[r²SCAN with HSE06 band edges] Mg2NF in I41/amd: p-type pinning level above the valence band edge = 1.21 eV, n-type doping limit below the CBM = -0.13 eV
[r²SCAN + spin-orbit coupling] monoclinic vanadium(IV) sulfide in C2/m: orbital magnetic moment of vanadium with spins along [0 0 1] = -0.018 μ_B
[r²SCAN] Mg2PdAu4Zn in P4/mmm: principal EFG component V_zz at the Au site = -8.43 ×10²¹ V/m², asymmetry parameter of the electric field gradient at Au = 0.60
[r²SCAN + spin-orbit coupling] monoclinic CoPd4Pt3 in C2/m: anisotropy constant K = 3.54 MJ/m³, anisotropy energy E_ani = 2.6 meV per magnetic atom, anisotropy field B_a = 20 T, magnetic hardness parameter κ = 4.74, BH_max limit = 39 kJ/m³
[r²SCAN+rVV10] tetragonal AuBi2La in P4/nmm: principal EFG component V_zz at the Au site = -3.73 ×10²¹ V/m², asymmetry parameter of the electric field gradient at Au = 0.00
[r²SCAN+rVV10] monoclinic Ag2In2SSe3 in C2: rms displacement of Se along the a axis at 298 K = 0.148 angstrom, rms displacement of Se along the b axis at 298 K = 0.135 angstrom, root mean square atomic displacement (Se, ∥ c, 298 K) = 0.134 angstrom, rms displacement of S along the a axis at 298 K = 0.126 angstrom, rms displacement of S along the b axis at 298 K = 0.143 angstrom, root mean square atomic displacement (S, ∥ c, 298 K) = 0.142 angstrom
[r²SCAN] La3AuGa3 in C2/m: principal EFG component V_zz at the Au site = 32.1 ×10²¹ V/m², asymmetry parameter of the electric field gradient at Au = 0.29, absolute value of the nuclear quadrupole coupling constant of gold = 425 MHz, highest nuclear quadrupole resonance frequency of gold = 216 MHz
[r²SCAN] tetragonal CIrY in P4_2/mmc, 193Ir Mössbauer resonance: Ir quadrupole splitting = -11.44 mm/s, principal EFG component V_zz at the Ir site = -73.9 ×10²¹ V/m², asymmetry parameter of the electric field gradient at Ir = 0.15